| compound | system | theory | remark | formation energy of the +2 charge state [eV] | formation energy of the +1 charge state [eV] | formation energy of the 0 charge state [eV] | formation energy of the -1 charge state [eV] |
|---|---|---|---|---|---|---|---|
| near-interfacial V_Si center in a Si3N4-on-Si(111) stack | 7.0 Å into the Si from interface 1, at a site bonded to 4 Si, Fermi level at the VBM of Si, against Si | HSE | one site in one model; not checked against measurements | 4.20 | 4.09 | 4.02 | 4.84 |